Formula; Symmetry; Theory; Result
CoPtP; F-43m; DFT (r2SCAN); "orbital-resolved DOS at E_F for Co 3d (eV⁻¹ per Co atom) 0.44; orbital-resolved DOS at E_F for Pt 5d (eV⁻¹ per Pt atom) 0.20; orbital-resolved DOS at E_F for P 3p (eV⁻¹ per P atom) 0.21"
orthorhombic IrO4Rh; Cmmm; DFT (r2SCAN); "real permittivity ε′ at 633 nm 3.0; absorptive part ε_2 of the complex permittivity for 633 nm light 4.9"